DFT results

| crystal | space group | theory | remark | E_mix (ref. Ga3P2Sb and Ga3N2Sb, both Cm) [meV atom⁻¹] |
|---|---|---|---|---|
| monoclinic Ga6P3NSb2 | Cm, monoclinic | hybrid DFT (HSE06) | doubtful: the cell and its end members may not have kept one structure | 62.68 |